First-principles data

formula, space group, case, theory, average electron effective mass [mₑ]
Li2SnF6, P321, +2% biaxial strain in the (10-10) plane, DFT-PBEsol, 0.78